Computed values

Compound & Space group & System & Theory & Remark & Result \\
\hline
the gas-phase dissociative ionization e⁻ + WO2(OH)(OtBu) → WO2(OtBu) + OH⁺ + 2 e⁻ & - & - & r2SCAN-D4//ωB97X-D3(BJ) & not checked against measurements & thermochemical threshold energy at 0 K 18.10 eV \\
c-Si & - & manganese-boron pair (Mn(i)–B(Si)), charge +1, spin 5/2, about C3v symmetry, nucleus: Si with 4 Si at 2.35 to 2.47 Å and 1 Mn at 2.48 Å, 2.48 Å from the atom with the most spin, mean of 3 alike & PBEsol on HSE06 geometries & - & net spin on the atom (in its Voronoi cell) 0.112 electrons \\
amorphous InGaZnO4 (cooled at 3 K/ps) & - & In atom (bonded to 6 O; 3.97 Å from the defect) at interstitial H (charge -1; as H on metal; nearest metals Zn at 1.6 Å, Zn at 1.8 Å, Ga at 2.8 Å, Ga at 3.0 Å and In at 3.1 Å) & HSE06 on r2SCAN geometries & such values missed their lab check, which had only other elements; a learned potential made the glass; usually not the lowest form at this charge & quadrupole coupling C_Q of ¹¹⁵In 182 MHz \\
one Bi atom on free-standing monolayer 1H-MoTe2 with one Te vacancy in the upper face & - & at the transition state for passing through & r2SCAN+rVV10 & - & height above the sheet's mid-plane -1.98 Å; Bader charge of Bi 0.30 e; Hirshfeld moment of Bi 0.06 μB; net spin moment 1 μB; shortest Bi-Mo distance 2.75 Å; shortest Bi-Te distance 2.77 Å \\
atomic titanium adsorbed on suspended monolayer 2H-WS2 subjected to 4% equibiaxial tension & - & - & r2SCAN+rVV10 + spin-orbit coupling & such values missed their lab check & transition level above valence band (+2/+1) -0.38 eV; transition level below conduction band (+2/+1) 1.37 eV; transition level relative to the vacuum level (+2/+1) -6.05 eV; transition level above valence band (+1/0) 0.20 eV; transition level below conduction band (+1/0) 0.79 eV; transition level relative to the vacuum level (+1/0) -5.48 eV \\
wurtzite ZnO & P6_3mc, No. 186 & beryllium at the zinc position (Be(Zn)), neutral charge state & HSE06 & - & on-site force constant of Be (softest direction) 10.6 eV/Å²; on-site force constant of Be (intermediate direction) 10.6 eV/Å²; on-site force constant of Be (stiffest direction) 11.1 eV/Å² \\
antipolar Pbca phase of ZrO2 with 6.25% Si substitution on the cation sublattice & - & +3% biaxial strain relative to the polar phase's (001) plane, lowest-energy orientation for this phase, one Zr30Si2O64 SQS cell & r2SCAN+rVV10 & not checked against measurements & energy relative to the monoclinic film 109.7 meV per formula unit \\
4H-SiC & P63mc & Si on C's site next to a vacancy of C, 4H polytype, charge -1, spin 1/2, on the quasi-cubic site of C and the quasi-cubic site of C, about C1 symmetry, nucleus: C with 4 Si at 1.86 to 1.90 Å, 4.79 Å from the atom with the most spin & r2SCAN on HSE06 geometries & in a test radical the isotropic part was over 25% off the all-electron value & isotropic ¹³C hyperfine coupling a 14.3 MHz; axial ¹³C hyperfine coupling b (A∥ = a + 2b) 2.01 MHz \\
HfO2/SiO2 (Al-doped) on Si(001) & - & O atom (bonded to 3 Hf at 2.01 to 2.16 Å; 4.6 Å into the amorphous HfO2 from the SiO2/HfO2 interface nearest the channel's upper face) in a stack & r2SCAN ΔSCF on HSE06 geometries & atoms' shifts narrowly missed their lab check; one small model of the interface; a final state kept from drawing electrons into an empty level; includes this model's interface dipole & core-level O 1s binding-energy shift (relative to the mean line inside the amorphous SiO2 on the channel's upper face) -1.04 eV \\
bare Si(001)-(2×1) surface, biaxial strain −3.0% & - & reaction Pb (adatom) + Si (top layer) → Pb (top layer) + Si (adatom) (an adatom's exchange into the top layer), surface supercell of 2.22 nm² & HSE06-D3(BJ)//r2SCAN+rVV10 & not checked against measurements; a structure isn't fully relaxed & activation barrier 1.56 eV; reverse barrier 1.10 eV \\
aqueous oxidation of the Si-Si bond of SiH2(OH)-Si(SiH3)2GeH3 (a cluster model of SiGe) by peracetic acid & - & with 3 extra water molecules treated explicitly, 1 mol L⁻¹ etchant, oxidation via a multistep mechanism & r2SCAN-D4/SMD//B3LYP-D4 & this method missed its lab check & Gibbs energy barrier at 25 °C (largest rise from the reactants or any minimum reached first) 73.5 kJ/mol; log10 of the Eyring rate per bond in s⁻¹ (25 °C, 1 mol/L of etchant) -0.1 \\
near-interface C_O in a-SiO2/a-InGaZnO4 (model 2) & - & at a depth of 2.0 Å in amorphous InGaZnO4 from interface 1 & HISS & one site in one model; one charge is only metastable; the glass itself may hold the carrier; includes a wider rearrangement of the stack; an unsure charge correction; the same calculation in HSE06 missed its lab check & transition level above valence band of amorphous InGaZnO4 (+4/+3) 3.72 eV \\
the gas-phase dissociation GaH(OtBu)⁻ → Ga(OtBu) + H⁻ & - & - & ωB97M-V//ωB97X-D3(BJ) & not checked against measurements & dissociation energy at 0 K 1.80 eV \\
free-standing (111) slab of polar orthorhombic (Pca21) ZrO2 with 5 cation layers & - & 1 O²⁻ relocated to the positive face from the negative face for every 92 Å², 1 by 2 surface cell, polar direction parallel to c & r2SCAN+rVV10 & not checked against measurements & polar displacement in the film's middle as a share of the bulk's (along the bulk's direction) 105 %; polar displacement of the cations relative to the anions in the film's middle (in-plane magnitude) 0.241 Å; polar displacement of the cations relative to the anions in the film's middle (toward the positive face) 0.183 Å \\
a-Si4O5N2 & - & one HF molecule, in the ring of 8 Si, 3 N and 5 O forming one cell's limiting constriction, whose centre lies 1.91 Å from the nearest atom of the undistorted network, shortest contact 1.80 Å for H···O & r2SCAN+rVV10 & not checked against measurements; a learned potential made the glass; for the intact gas, which may also react with the glass & barrier to permeation (highest point of the easiest path through the glass, relative to the free gas) 0.57 eV; barrier to diffusion (highest point of the easiest path through the glass, relative to the lowest site) 1.11 eV; zero-point correction to the barrier to permeation 0.08 eV \\
O-covered Al(110) at a coverage of 1.1 O atoms/nm², starting from the clean surface & - & removal of one surface atom as AlO(g), cell area 0.90 nm² & r2SCAN+rVV10 & not checked against measurements; an upper bound & removal energy (at the easiest site found, with any ligands taken from the surface) 5.51 eV \\